compound	system	theory	remark	log10 of the forward rate constant in s⁻¹ at 200 °C	log10 of the forward rate constant in s⁻¹ at 300 °C	log10 of the forward rate constant in s⁻¹ at 400 °C	log10 of the reactive sticking coefficient at 300 °C, neglecting site blocking by the layer
reaction Rh(acac)(cod)* → Rh(CH3C(O)CHC(CH2)O)(cod)* + H* on Rh(111) precovered with 4.5 C2H5 per nm²	1.57 nm² cell, acac: acetylacetonate, cod: 1,5-cyclooctadiene	harmonic transition-state theory on rev-vdW-DF2	this method missed its lab check on clean surfaces' barriers; may be too fast, as any rise to the separated fragments isn't counted	3.5	5.1	6.2	-6.8